Computed values

* a-InGaZnO<sub>4</sub> with OH coverage of 6.9 nm⁻², Cl atom (bonded to Ga of the surface; accepting 2 H bonds from O) of reacted SiCl4 (split into Cl3Si (on O) and Cl (on Ga)), coverage 0.86 × 10¹⁴ cm⁻²: r2SCAN+rVV10 (remark: one small patch, and a learned potential made the glass; the surface is metastable, as it has a lower form; other products may be lower) adsorbate–substrate bond distance d(Cl–Ga) 2.32 angstrom, min. accepted H-bond length (H···A, donor O) 2.23 angstrom, height above the topmost non-hydrogen atom of the adsorbate-free surface -0.7 angstrom